[rev-vdW-DF2] clean TiO2 anatase (101), ordered monolayer of the thiol C18H38S (R-SH → RS* + H*, R = octadecyl, H* on a surface anion), grafting density 5.17 molecules/nm², 2 per simulation cell (remark: this kind of calculation missed its lab check; such changes were mostly too negative; not every molecule is bonded to the surface; protons moved, so the layer isn't quite the equation's product): ΔWF upon coating (vacuum-level offset, band bending not included) = -1.41 eV
[GGA-PBEsol] Σ53 (6-41)[11-2] symmetric tilt grain boundary in fcc Al (remark: not checked against measurements): W_sep (work of separation) = 1.84 J m⁻²
[transition-state theory on optB88-vdW//r2SCAN+rVV10 (no better than guessing on published processes)] clean Ru(0001) vs. SiOCH modelled as methylated a-SiO2 with 2.8 Si-CH3/nm² and 1.4 OH/nm², initial uptake of bis(acetylacetonato)dicarbonylruthenium after the inhibitor (dimethylamino)trimethylsilane (100 Pa; a layer with a one-molecule gap in each cell wherever it stays, which leaves SiOCH with none), gas-phase precursor at a pressure of 10 Pa (remark: r2SCAN+rVV10 missed its lab check on sticking probabilities; first steps on ideal surfaces, not a film's selectivity; one patch of a glass that a learned potential made; the slab may have a lower form; this approach missed its lab check on selectivity; uptake on Ru(0001) may be too high): log10 of the Ru(0001)/SiOCH uptake rate ratio at 250 °C = 7.9, log10 of the Ru(0001)/SiOCH uptake rate ratio at 350 °C = 7.4
[r2SCAN ΔSCF on r2SCAN+rVV10 geometries] pristine Ru(0001), Cl atom (bonded to 3 Ru of the surface) of the adsorbed product of the step MoOCl4 → MoOCl3* + Cl*, areal coverage of 0.99 per square nanometer (remark: not checked against measurements; the product may have lower forms): ΔEB(Cl 2p3/2) relative to Mo-bonded Cl in MoOCl4 gas with the surface's pre-adsorption work function added = -1.94 eV, Cl 2p3/2 XPS shift due to initial-state effects, relative to Mo-bound Cl in MoOCl4 vapor, after adding the work function of the surface without adsorbate = 0.56 eV, final-state term of ΔBE(Cl 2p3/2) vs. Cl bonded to Mo in gas-phase MoOCl4, after adding the work function Φ of the adsorbate-free surface = -2.50 eV
[r2SCAN-D4//ωB97X-D3(BJ)] formation of CpNiH and SiHCl2CH2CHCH2 from CpNi(allyl) and SiH2Cl2 by gas-phase ligand exchange (remark: not checked against measurements): ΔH_rxn at 298 K = 121.6 kJ/mol
[RPBE ΔSCF on r2SCAN+rVV10 geometries] bare Rh(111), surface Rh atom (bonded to H and 9 Rh; level with the adsorbate-free surface's top heavy atom; one of 6 alike) beside reacted SiH4 (split into SiH (on Rh) and 3 × H (on Rh)), coverage 1.01 per nm² (remark: its lab check passed, but had no case like this; other products may be lower): BE(Rh 3d5/2) relative to the Fermi edge with single-line experimental calibration = 306.82 eV, ΔBE(Rh 3d5/2) vs. the substrate peak = -0.40 eV
[HSE06 ΔSCF on r2SCAN+rVV10 geometries] clean monoclinic HfO2(-111) slab, O atom (bonded to C; 2.9 Å above the adsorbate-free surface's top heavy atom; one of 2 alike) of intact adsorbed Mo(CO)6, areal coverage of 0.76 per square nanometer (remark: not checked against measurements): core-level O 1s binding-energy shift (relative to O bonded to C in gaseous hexacarbonylmolybdenum) = -1.49 eV
[transition-state theory on r2SCAN+rVV10] otherwise uncovered germanium (001) surface with 2×1 periodicity, reaction SiH2* → SiH* + H* (decomposition of an adsorbed fragment; the group's H moves to a surface Ge atom that is two bonds from its site) bridging the two atoms of one dimer (Ge and Sn), 2.56 nm² simulation cell (remark: this method missed its lab check on barriers; the surface rearranged as it relaxed): log10 k (s⁻¹) for barrier crossing from the initial state of the path, 300 °C = 2.7, log10 k (s⁻¹) for barrier crossing from the initial state of the path, 400 °C = 4.2, log10 k (s⁻¹) for barrier crossing from the initial state of the path, 500 °C = 5.3
[HSE06] monoclinic gallia, C_O–F_O complex, charge 0, spin 1/2, on the O site with 3 Ga at a mean 1.91 Å and the O site with 3 Ga at a mean 1.87 Å, about C1 symmetry, nucleus: O with 3 Ga at 1.84 to 1.95 Å, 2.81 Å from the atom with the most spin (remark: this charge is never the stable one): p-projected spin magnetization within the atom's PAW sphere = 0.029 electrons
[rev-vdW-DF2] bare monoclinic WO3(001), ordered monolayer of the carboxylic acid C7H6O2 (R-COOH → RCOO* + H*, R = phenyl, H* on a surface anion), 3.69 molecules per nm², 2 per cell (remark: this kind of calculation missed its lab check; such changes were mostly too negative; protons moved, so the layer isn't quite the equation's product): ΔWF upon coating (vacuum-level offset, band bending not included) = -2.35 eV
[optB86b-vdW] stack of MoSe2, WSe2 and WSe2 (bottom to top) in AbA BaB CbC stacking, stacking notation starts at the bottom, capitals mark anions, common in-plane lattice imposed on the layers (remark: not checked against measurements): a = 3.295 Å, binding energy per pair of adjacent layers = 25.02 meV/Å^2, potential step ΔV (upper minus lower vacuum) = 90.1 mV, vertical 2D polarization (up is positive) = 0.798 pC/m
[HISS] zinc-blende indium(III) phosphide, Fe_In, total magnetization (μB): 5 for q = 0, 4 for q = -1 (remark: this level is far from its measurements; such barriers missed their lab check, and real ones can be far lower): activation barrier for capture of an electron at charge 0, Marcus model = 2.34 eV, classical hole-capture energy barrier from the crossing of the configuration-coordinate curves, initial charge -1 = 0.12 eV, ΔEb for h⁺ capture (Marcus), initial charge state -1 = 0.12 eV